Simulation summary

* CaMgLa2 (Fm-3m): PBEsol bulk resistivity at room temperature 47.1 μΩ cm
* orthorhombic NbW3 (Immm): r²SCAN cell volume per atom 16.3 Å^3/atom
* cubic In3AlBi4 (P-43m): r²SCAN formation enthalpy -0.06 eV per atom
* orthorhombic Mg2Zn2S3Te (Cmmm): AM05 mean density of states in a window of roughly ±0.2 eV centred on EF 0.114 states/eV per atom
* monoclinic Ge4Se3S (Cm): LDA (remark: doubtful: it includes the strain energy of another functional's geometry) formation enthalpy -0.12 eV per atom
* tetragonal BaNdN (P4/nmm): PBEsol largest single-site spin moment (m_max) 2.889 μ_B
* tetragonal CaNb2Ir2 (I4/mmm): optB88-vdW theoretical electronic band gap 0.00 eV
* trigonal InGaPAs (P3m1): PBEsol lowest zone-center optical phonon frequency (negative if imaginary) 33.27 cm-1